First-principles data

compound, system, method, remark, result
silicon-rich hydrogenated amorphous silicon nitride (SiN:H) with 13% H (modelled as Si52N56H16), "reaction Si-Si + H2O → Si-OH + H-Si of one molecule with one Si-Si bond, at one 2.37 Å bond picked for a low product, with the attacked Si bonded to 3 N and 1 Si, and the leaving Si to 3 N and 1 Si at angles of 98°, 98° and 117° to the bond, with the molecule beside it, before it reacts", r2SCAN+rVV10, the glass is a bond-switching model, "separation between the attacked Si and the departing Si 2.38 Å; distance from the molecule-derived O to the attacked Si site 2.54 Å; O–H distance (O from the molecule, H the transferred atom) 0.97 Å; r(leaving Si···transferred H) 4.59 Å"
glassy SiO_x at x = 1.5 (Si₄₄O₆₆ structural model), "reaction Si-Si + H2O → Si-OH + H-Si of one molecule with one Si-Si bond, at one 2.31 Å bond picked as typical, with the attacked Si bonded to 1 O and 3 Si, and the leaving Si to 3 O and 1 Si at angles of 105°, 111° and 116° to the bond, with the molecule beside it, before it reacts", r2SCAN+rVV10, the glass is a bond-switching model, "separation between the attacked Si and the departing Si 2.30 Å; distance from the molecule-derived O to the attacked Si site 3.99 Å; O–H distance (O from the molecule, H the transferred atom) 0.97 Å; r(leaving Si···transferred H) 4.87 Å"
hydrogenated amorphous silicon carbide (SiC:H) with 42% H (modelled as Si40C44H60), "reaction Si-Si + NH3 → Si-NH2 + H-Si of one molecule with one Si-Si bond, at one 2.39 Å bond picked for a low transition state, with the attacked Si bonded to 2 C and 2 Si, and the leaving Si to 1 H, 2 C and 1 Si at angles of 98°, 116° and 116° to the bond, in the product", r2SCAN+rVV10, the glass is a bond-switching model, "separation between the attacked Si and the departing Si 3.60 Å; distance from the molecule-derived N to the attacked Si site 1.74 Å; N–H distance (N from the molecule, H the transferred atom) 2.37 Å; r(leaving Si···transferred H) 1.48 Å"
amorphous SiOₓ with x = 1.75 (modelled as Si40O70), "reaction Si-Si + HF → Si-F + H-Si of one molecule with one Si-Si bond, at one 2.37 Å bond picked for a low transition state, with the attacked Si bonded to 3 O and 1 Si, and the leaving Si to 3 O and 1 Si at angles of 107°, 110° and 112° to the bond, in the product", r2SCAN+rVV10, the glass is a bond-switching model, "separation between the attacked Si and the departing Si 3.61 Å; distance from the molecule-derived F to the attacked Si site 1.60 Å; F–H distance (F from the molecule, H the transferred atom) 2.30 Å; r(leaving Si···transferred H) 1.45 Å"